Simulation summary

According to transition-state theory on r2SCAN+rVV10, the reaction C4H11O3Si* + H2 → Si(nBu)(OH)3 + H* at a full inhibitor layer of butyltrihydroxysilane (bound by Si(nBu)(OH)3 → SiC4H11O3* + ½ H2; 5.6 per nm²) on pristine (100) surface of TiN (in-plane cell area 1.78 nm², pressure of the gas 10 Pa) (remark: this method missed its lab check on layers' densities and losses; a higher saddle may lie on the way) has an Arrhenius activation energy E_a with the adsorbed state as initial state, T = 250 °C of 2.90 eV, a log10 of the pre-exponential factor for the reaction from the adsorbed state in s⁻¹ at 250 °C of 9.8, a log k (base 10, k in s⁻¹) for the surface reaction from the adsorbed state at 250 °C of -18.1, a log10 of the rate constant of the reverse reaction in s⁻¹ at 250 °C of 10.3 and a base-10 logarithm of the reactive sticking coefficient, 250 °C of -30.2.